DFT results

Compound & Space group & Case & Method & Remark & Result \\
\hline
InP & No. 216 & (111) coherent twin boundary, twin related by rotation about the plane normal, not by reflection & r2SCAN & not checked against measurements & planar fault energy 9.4 mJ/m²; unrelaxed fault energy 9.6 mJ/m² \\
GaN & No. 216 & three-layer (111) twin lamella, upper and lower faces combined & r2SCAN & not checked against measurements & planar fault energy -54.7 mJ/m²; unrelaxed fault energy -54.2 mJ/m² \\
Ta & No. 229 & (112) coherent twin boundary, laterally shifted from the ideal geometry, 3% out-of-plane tension, constant-stress work term included & r2SCAN & not checked against measurements & planar fault energy 220 mJ/m² \\
GaSb & No. 216 & extrinsic SF on (111) & LDA on r2SCAN geometries & not checked against measurements & planar fault energy 44.4 mJ/m² \\
C & No. 227 & hexagonal stacking band of 4 layers on (111), upper and lower faces combined & PBEsol on r2SCAN geometries & not checked against measurements & planar fault energy 548 mJ/m² \\
TeZn & No. 216 & (111) intrinsic stacking fault, 10×10²⁰ e⁻/cm³ in the conduction band & PBEsol on r2SCAN geometries & not checked against measurements & planar fault energy 21.1 mJ/m² \\
W & No. 229 & (112) coherent twin boundary & r2SCAN & not checked against measurements & planar fault energy 827 mJ/m² \\
BN & No. 186 & T2 (I3) stacking fault on (0001) & LDA on r2SCAN geometries & not checked against measurements & planar fault energy -247 mJ/m² \\
SeZn & No. 216 & (111) intrinsic stacking fault, 3% out-of-plane tensile strain, with work against the resulting constant stress counted in the energy & PBEsol on r2SCAN geometries & not checked against measurements & planar fault energy 13.5 mJ/m² \\
TiAl & P4/mmm & superlattice intrinsic stacking fault on (111), with a shift of 1/6[11-2] & LDA on r2SCAN geometries & the same calculation in r2SCAN missed its lab check & planar fault energy 165 mJ/m² \\
AsGa & No. 216 & (111) coherent twin boundary, twin of rotation type, equibiaxial in-plane tensile strain of 2% & PBEsol on r2SCAN geometries & not checked against measurements & planar fault energy 30.0 mJ/m² \\
Rh & Fm-3m & coherent twin boundary on (111), under 2% compressive biaxial strain in the plane & LDA on r2SCAN geometries & not checked against measurements & planar fault energy 121 mJ/m² \\